Simulation summary

Compound & Case & Functional & Remark & Result \\
\hline
porous OSG (SiCOH) with CH3/Si = 2/3 (Si27C18O45H54 cell) & reaction Si-O + NH3 → Si-NH2 + H-O of one molecule with one Si-O bond, attack on Si bonded to 3 O and 1 C, cleaving one 1.64 Å bond to O that bridges 2 Si at 131°, site chosen for low TS energy & r2SCAN+rVV10 & barely checked against measurements; the glass is a bond-switching model; probably about 0.2 eV too low, to judge by coupled cluster on molecules & transition-state energy relative to the gas-phase molecule and pristine glass 0.96 eV; barrier height from the molecule's lowest-energy configuration adjacent to the bond 1.32 eV \\
amorphous HfO2 with 6.7 OH/nm² & reaction [C2H3O2]* + HfCl4 → Cl* + [C2H3O2]HfCl3* at a full inhibitor layer of acetic acid (bound by AcOH + OH* → C2H3O2* + H2O; 6.7 per nm²), less one molecule per cell,, 1.19 nm² surface unit cell & r2SCAN+rVV10 & not checked against measurements; an unconfirmed saddle; one patch of a glass that a learned potential made & ΔE_TS (vs. separated reactants) -0.25 eV; energy barrier with respect to the adsorbed state 1.40 eV \\
beta-Si3N4 (0001) with 6.0 OH and 6.0 NH groups per nm² & reaction [C4H12NSi]* + Ru(tmm)(CO)3 → [C4H12NSi]Ru(tmm)(CO)2* + CO (Ru(tmm)(CO)3 = tricarbonyl(trimethylenemethane)ruthenium) at a full inhibitor layer of bis(dimethylamino)dimethylsilane (bound by SiMe2(NMe2)2 + H* → SiC4H12N* + C2H7N; 2.0 per nm²), 1.50 nm² surface unit cell & r2SCAN+rVV10 & not checked against measurements; an unconfirmed saddle; the slab has a lower form & ΔE_TS (vs. separated reactants) 1.52 eV; energy barrier with respect to the adsorbed state 1.90 eV \\
amorphous SiO2 with 4.1 OH per nm² & reaction [C2H3O2]* + Ru(EtCp)(NC4H4) → EtCp* + [C2H3O2]Ru(NC4H4) (Ru(EtCp)(NC4H4) = (ethylcyclopentadienyl)(pyrrolyl)ruthenium) at a full inhibitor layer of acetic acid (bound by AcOH + OH* → C2H3O2* + H2O; 3.4 per nm²), less one molecule per cell,, 1.45 nm² cell & ωB97M-V//r2SCAN+rVV10 & not checked against measurements; from a constrained structure, not a true saddle; one patch of a glass that a learned potential made; the slab has a lower form & ΔE_TS (vs. separated reactants) 2.59 eV; energy barrier with respect to the adsorbed state 3.64 eV \\
bare Mo(110) & reaction [C2H3O]* + Hf(NMe2)4 → NMe2* + [C2H3O]Hf(NMe2)3* (Hf(NMe2)4 = tetrakis(dimethylamido)hafnium) at a full inhibitor layer of acetic acid (bound by AcOH → C2H3O* + O* + ½ H2; 3.9 per nm²), 1.54 nm² cell & optB88-vdW//r2SCAN+rVV10 & not checked against measurements & ΔE_TS (vs. separated reactants) -0.06 eV; energy barrier with respect to the adsorbed state 1.02 eV; E(adsorbed products) − E(separated reactants) -0.67 eV \\
W native oxide, modeled as a-WO3 with 4.1 OH/nm² & reaction O-[C3H9Si]* + MoCl5 → O-MoCl4* + [C3H9Si]Cl at a full inhibitor layer of (dimethylamino)trimethylsilane (bound by SiMe3(NMe2) + H* → SiC3H9* + C2H7N; 2.7 per nm²), 1.46 nm² surface unit cell & optB88-vdW//r2SCAN+rVV10 & not checked against measurements; a surface atom is drawn up, over an unknown barrier; an unconfirmed saddle; one patch of a glass that a learned potential made & ΔE_TS (vs. separated reactants) 1.58 eV; energy barrier with respect to the adsorbed state 2.22 eV \\
amorphous Al2O3 with 7.2 OH per nm² & reaction O-H* + MoCl5 → O-MoCl4* + HCl at a full inhibitor layer of (dimethylamino)trimethylsilane (bound by SiMe3(NMe2) + H* → SiC3H9* + C2H7N; 2.7 per nm²), 1.11 nm² cell & optB88-vdW//r2SCAN+rVV10 & not checked against measurements; one patch of a glass that a learned potential made; the slab has a lower form & ΔE_TS (vs. separated reactants) 0.37 eV; energy barrier with respect to the adsorbed state 1.26 eV; increase in TS energy caused by the inhibitor, relative to the uninhibited surface, each at its best site 1.60 eV; E(adsorbed products) − E(separated reactants) 0.05 eV; overall energy change of reaction from isolated reactants to isolated products -0.35 eV \\
amorphous TiO2 with 4.1 OH/nm² & reaction [C2H3O2]* + MoCl5 → Cl* + [C2H3O2]MoCl4* at a full inhibitor layer of acetic acid (bound by AcOH + OH* → C2H3O2* + H2O; 4.1 per nm²), less one molecule per cell,, 1.46 nm² surface unit cell & optB88-vdW//r2SCAN+rVV10 & not checked against measurements; an unconfirmed saddle; one patch of a glass that a learned potential made; other bonds change too & ΔE_TS (vs. separated reactants) -0.29 eV; energy barrier with respect to the adsorbed state 0.96 eV \\
bare tungsten(110) & reaction Mo(CO)6 → Mo(CO)5* + CO* at a full inhibitor layer of 1,2,4-triazole (bound by triazole → C2H3N3*; 2.7 per nm²), less one molecule per cell,, 1.48 nm² surface unit cell & optB88-vdW//r2SCAN+rVV10 & not checked against measurements; an unconfirmed saddle & ΔE_TS (vs. separated reactants) -3.63 eV; energy barrier with respect to the adsorbed state 0.68 eV; increase in TS energy caused by the inhibitor, relative to the uninhibited surface, each at its best site 0.87 eV \\
bare ruthenium(0001) & reaction Ru(PhEt)(Et-chd) → Ru(PhEt)* + Et-chd* (Ru(PhEt)(Et-chd) = (1-ethyl-1,4-cyclohexadiene)(ethylbenzene)ruthenium) at a full inhibitor layer of pyridine (bound by pyridine → pyridine*; 2.5 per nm²), 1.57 nm² surface unit cell & rev-vdW-DF2//r2SCAN+rVV10 & not checked against measurements; from a constrained structure, not a true saddle; its electronic state is in doubt; the inhibitors move aside, over an unknown barrier & ΔE_TS (vs. separated reactants) 4.12 eV; energy barrier with respect to the adsorbed state 5.03 eV; increase in TS energy caused by the inhibitor, relative to the uninhibited surface, each at its best site 5.79 eV \\
Cu2O(100) with bridging OH at an areal density of 5.6/nm², standing in for copper's native oxide & reaction HfCl4 → HfCl3* + Cl* at a full inhibitor layer of 3-hexyne (bound by hexyne + H* → C6H11*; 2.8 per nm²), less one molecule per cell,, 1.43 nm² surface unit cell & optB88-vdW//r2SCAN+rVV10 & not checked against measurements; from a constrained structure, not a true saddle & ΔE_TS (vs. separated reactants) -1.11 eV; energy barrier with respect to the adsorbed state 0.11 eV; increase in TS energy caused by the inhibitor, relative to the uninhibited surface, each at its best site -0.12 eV \\
glassy GeO2 & reaction Ge-O + H2 → Ge-H + H-O of one molecule with one Ge-O bond, a single typical 1.75 Å bond between the attacked Ge (bound to 4 O) and the leaving O (bound to 2 Ge, bond angle 132°) & r2SCAN+rVV10 & barely checked against measurements; a learned potential made the glass; probably about 0.2 eV too low, to judge by coupled cluster on molecules; reducing the cations instead may be far more favourable & transition-state energy relative to the gas-phase molecule and pristine glass 1.94 eV; barrier height from the molecule's lowest-energy configuration adjacent to the bond 2.02 eV \\
hydrogenated amorphous silicon nitride (a-SiN:H, 20 at.% H, Si44N62H26 supercell) & reaction Si-N + H2 → Si-H + H-N of one molecule with one Si-N bond, attack at the Si of one SiN4 unit, 1.71 Å bond taken as typical, leaving N shared by 3 Si at 111° and 131° to this bond & r2SCAN+rVV10 & barely checked against measurements; the glass is a bond-switching model; other bonds change too; probably about 0.2 eV too low, to judge by coupled cluster on molecules; the highest of 2 saddles; the attacked bond doesn't fully break & transition-state energy relative to the gas-phase molecule and pristine glass 2.44 eV; barrier height from the molecule's lowest-energy configuration adjacent to the bond 2.04 eV \\
AlN(0001), with NH2 on three in four of the top Al atoms and NH3 on the rest & reaction Ru(acac)2(CO)2 → Ru(acac)2(CO)* + CO (Ru(acac)2(CO)2 = bis(acetylacetonato)dicarbonylruthenium), 1.00 nm² cell & ωB97M-V//r2SCAN+rVV10 & r2SCAN+rVV10 missed its lab check on barriers; the polar slab has an unscreened field & ΔE_TS (vs. separated reactants) 0.83 eV \\
phosphosilicate glass with one P to eight Si (modelled as Si32P4O74) & reaction P=O + HF → P(F)-OH of one molecule with one P=O bond, at one 1.45 Å bond picked for a low product, with the attacked P bonded to 4 O, and the double bond's O to 1 P & rev-vdW-DF2 on r2SCAN+rVV10 geometries & barely checked against measurements; the glass is a bond-switching model; probably about 0.2 eV too low, to judge by coupled cluster on molecules & transition-state energy relative to the gas-phase molecule and pristine glass 0.40 eV; barrier height from the molecule's lowest-energy configuration adjacent to the bond 0.95 eV \\
hydroxylated m-ZrO2(-111) with 4.5 bridging OH/nm² & reaction Ru(tmm)(CO)3 → Ru(tmm)(CO)2* + CO (Ru(tmm)(CO)3 = tricarbonyl(trimethylenemethane)ruthenium) at a full inhibitor layer of (dimethylamino)trimethylsilane (bound by SiMe3(NMe2) + H* → SiC3H9* + C2H7N; 3.0 per nm²), less one molecule per cell,, 1.33 nm² surface unit cell & r2SCAN+rVV10 & not checked against measurements; an unconfirmed saddle & ΔE_TS (vs. separated reactants) 1.07 eV; energy barrier with respect to the adsorbed state 1.89 eV; increase in TS energy caused by the inhibitor, relative to the uninhibited surface, each at its best site 0.37 eV \\